Computed values

Within r2SCAN on HSE06 geometries, the gallium-hydrogen pair (Ga<sub>Al</sub>–H<sub>i</sub>) in AlN (charge 0, spin 1/2, about Cs symmetry, nucleus: N with 4 Al at 1.88 to 1.90 Å, 2.32 Å from the atom with the most spin) (remark: this charge is never the stable one) is found to have a ¹⁴N quadrupole coupling constant e²qQ/h of -0.04 MHz and an atomic spin population (Voronoi partitioning) of 0.058 electrons.